| Compound | Space group | Case | Functional | Remark | Result |
|---|---|---|---|---|---|
| ZnInGaO₄ | R3m | Ag_Zn defect, ordered host, defect in charge state +1 | DFT (PBEsol) | its small supercell probably lowers the symmetry | d(Ag–O) to the closest O atom 2.00 Å; spring constant for stretching between silver and the closest oxygen atom 10.7 eV/Å²; d(Ag–O) for the 2nd closest O atom 2.04 Å; Ag–O stretching force constant for the 2nd nearest O atom 8.2 eV/Å²; 3rd to 4th shortest Ag–O interatomic distance 2.16 Å; Ag–O stretching force constant for the 3rd to 4th nearest O atoms 3.7 eV/Å² |
| SiH₄* + Br* → SiH₃* + HBr* on Si-terminated tetragonal MoSi₂(112) at a precoverage of 6.5 Br/nm² | - | supercell area of 1.24 nm² | optB88-vdW//rev-vdW-DF2 | the same calculation in rev-vdW-DF2 missed its lab check on clean surfaces' barriers; the surface itself rearranges; the layer has a lower arrangement that the search missed; the layer rearranges into a higher form than its reference, and a lower one may exist | ΔE‡ from the separately adsorbed reactants 2.26 eV |
| CH₃/NbSi₂(101̄2) (Si-terminated, Si precoverage 11.7 nm⁻²) | - | supercell area of 1.53 nm² | rev-vdW-DF2 | this method missed its lab check on clean surfaces; the layer has a lower arrangement that the search missed | E_ads (negative if bound) -2.87 eV; coverage-induced change in adsorption energy from the clean surface (positive if weaker) -0.32 eV |
| H diffusion along the coincidence interface of Mo(110) with Si-terminated 3C-SiC(111) | - | 6:5 lattice match, 19.5° rotation, strains of 2.3% and 0.2% in SiC | DFT (PBEsol) | the same calculation in r2SCAN missed its lab check; an idealized interface | segregation energy, E_seg, with respect to the most stable bulk site in Mo (negative for attraction) -0.80 eV |
| zinc-blende GaSb | - | H_Sb defect, 1×10²⁰ cm⁻³ neutral defects, hydrogen relaxed off-site into a vacancy–interstitial-like configuration | PBEsol (partly with r2SCAN force constants) + T-matrix and Boltzmann transport | the same calculation in r2SCAN missed its lab check; from a small supercell, whose images affect the defect strongly; the host's gap nearly or wholly closes in this functional; rough, as an atom is too loosely held to be harmonic | decrease in the lattice contribution to the thermal conductivity at 300 K 77 %; extra thermal resistivity at T = 300 K 110 m K/kW |
| HfC | Fm-3m | Si on Hf's site | r2SCAN meta-GGA | - | net Bader charge of silicon 2.36 e; Si site moment, m(Si) 0 Bohr magnetons; Ω_rel -4.3 Å³; minimum Si-C distance 2.00 Å |
| WSi₂ | - | step running along the [001] direction on the (110) facet, C11b, unreconstructed, monolayer-high step from a (320) stepped slab, terraces 11.3 Å across, W with coordination number 6 at a 3.13 Å cutoff | DFT (PBEsol) | - | displacement Δz from the ideal bulk site along the outward normal of the vicinal surface -0.17 Å; average change from bulk in the lengths of bonds to neighboring atoms -3.5 %; mean energy of the filled d states (E_F set to zero) -2.22 eV |
| hydroxylated monoclinic HfO2(001), with 7.6 bridging OH per nm² | - | C atom (bonded to 3 H and N; one of 6 alike) of intact adsorbed HfCp(NMe2)3, coverage 0.95 per nm² | r2SCAN ΔSCF on r2SCAN+rVV10 geometries | not checked against measurements; partly dissociated, with a bond stretched by over 18%; at best metastable, as a reacted form is lower | shift in C 1s core-electron binding energy (CEBE) from C coordinated to 3 H and one N in an isolated HfCp(NMe2)3 molecule -0.55 eV; initial-state term of the carbon 1s core-level shift (CLS), taking carbon bonded to 3 H and N in an isolated (C₅H₅)Hf[N(CH₃)₂]₃ molecule as zero 0.35 eV; final-state contribution to the C 1s core-level shift relative to C bonded to 3 H and N in gas-phase HfCp(NMe2)3 -0.90 eV |
| α-cristobalite SiO₂(101) surface with 4.9 single silanol groups per nm² | - | band of the O-H stretch of weakly hydrogen-bonded OH bonded to Si (the lower in wavenumber of 2 such; one mode per cell) at the reacting site before the step O-SiMe3* + SiCl4 → O-SiCl3* + SiMe3Cl (earlier: SiMe3(NMe2) binds at O-H and loses NMe2 as HNMe2), 1.6 nm² surface cell | HSE06-D3(BJ) | not checked against measurements | IR band intensity per simulation cell (electric field along the surface normal) 21 km/mol |
| inward fluorine diffusion at NiAl(100) (Al-terminated) | - | F at 1.5 at./nm², from its strongest binding site on the surface to its strongest within 2.15 Å below it | RPBE + harmonic transition-state theory on rescaled rev-vdW-DF2 geometries and vibrations | not checked against measurements | rate constant at 200 °C expressed as log₁₀(k/s⁻¹) -38.2; rate constant at 300 °C expressed as log₁₀(k/s⁻¹) -29.5; rate constant at 400 °C expressed as log₁₀(k/s⁻¹) -23.3 |
| a Ga dangling bond (backed by three N) with added SH near the interface of Al2O3 on Al0.25Ga0.75N(0001) | - | 0.8 Å into the Al0.25Ga0.75N from interface 1, the Ga face, (0001), of Al0.25Ga0.75N against Al2O3 | r2SCAN meta-GGA | one site in one model; the site was built around H, so may be tight; a lower structure may be missing; its depth differs with its charge; not checked against measurements | passivation reaction energy (negative if exothermic) exchanging atoms with orthorhombic S8 and H2 molecules (Fermi level at mid-gap of Al0.25Ga0.75N) 0.49 eV; reaction energy of passivation by H₂S with 1/2 H₂ released (negative if exothermic), E_F at mid-gap of Al₀.₂₅Ga₀.₇₅N 0.77 eV |
| H₃O⁺-promoted hydrolysis in water of the Ge-O bond in GeF₃-OSi(OH)₃, a cluster model of germanium silicate | - | with 3 extra explicit water molecules and 1 M etchant, via an associative route | r2SCAN-D4/SMD//B3LYP-D4 | this method missed its lab check; the change with temperature is unreliable | per-bond log10 TST rate (rate in s⁻¹) for 1 M etchant at T = 80 °C 7.0; per-bond log10 TST rate (rate in s⁻¹) for 1 M etchant at T = 160 °C 6.2 |
| graphene (free-standing) with a divacancy whose 4 rim atoms are N instead of C, plus one Br atom | - | - | r2SCAN+rVV10 | r2SCAN+rVV10 missed the one such barrier measured; the atom probably desorbs more easily than it passes | activation barrier for migration from the landing site through the 2D layer 3.44 eV |
| ZrB₂ | P6/mmm | Na diffusion by exchange with a vacancy, substitutional on the Zr site, paired with a Zr vacancy, chemical potentials limited by the elemental phases or spontaneous vacancy formation, competing compounds neglected | PBEsol on r2SCAN geometries | the same calculation in r2SCAN missed its lab check; may not be converged with the cell's size; a lower, disordered structure isn't counted; diffusion in real samples may be far faster | activation energy for diffusion including vacancy formation in the zirconium-rich limit 11.22 eV; activation energy for diffusion including vacancy formation in the boron-rich limit 7.97 eV |
| bare MgO(100) | - | C atom (in C2H6Al; bonded to 3 H and Al; one of 2 alike) of the adsorbed product of the step AlMe3 → AlMe2* + Me*, coverage 0.71 per nm² | r2SCAN ΔSCF on r2SCAN+rVV10 geometries | not checked against measurements; the product may have lower forms | C 1s BE shift from the vapor-phase AlMe3 value for C with bonds to 3 H and Al -1.85 eV; initial-state contribution to the C 1s core-level shift relative to C bonded to 3 H and Al in gas-phase AlMe3 -0.76 eV; C 1s CLS final-state contribution (ref. C bonded to 3 H and Al, gaseous TMA) -1.09 eV |
| CuAu-ordered GaAlAs₂ | - | Pd_Al defect, ordered alloy | HSE06 hybrid DFT | - | emission bandwidth at 300 K for electron capture by a center of charge 0 0.26 eV |